Calculated properties

Te at a substitutional site paired with C at a substitutional site (Te_Si–C_Si) in diamond cubic Si (charge 0, atom: Te with 3 Si at 2.58 Å and 1 C at 3.06 Å, part of the defect) was studied in PBEsol ΔSCF on r²SCAN geometries (remark: such values missed their lab check, which had only other elements; one k-point can split like atoms by about 0.3 eV), where its Te 3d BE shift referenced to the tellurium-on-silicon defect with charge +2 equals -1.23 eV.